First-principles data

Task: estimate the PBEsol result for the band of the Si-F stretch of F bonded to Si (the higher in wavenumber of 2 such; one mode per cell) at the reacting site before the step F* + SiF3* → SiF4 (earlier: SiF4 dissociates at its bond to F) on adsorbate-free Ru(0001) (supercell cross-section 1.0 nm²) (remark: such values missed their lab check in r2SCAN+rVV10).
Answer: harmonic wavenumber 886 cm-1

Task: estimate the r2SCAN+rVV10 result for the band of the symmetric N-H stretch of hydrogen-bonded NH2 bonded to Si (one mode per cell) at the reacting site after the step N-H* + HfCl4 → N-HfCl3* + HCl on a-Si3N4 surface (4.3 NH2 nm⁻², 4.3 NH nm⁻²) (supercell cross-section 1.2 nm²) (remark: such values missed their lab check in r2SCAN+rVV10; one small patch, and a learned potential made the glass; the product may have lower forms).
Answer: harmonic wavenumber 3494 cm-1 and harmonic wavenumber with D in place of H 2530 cm-1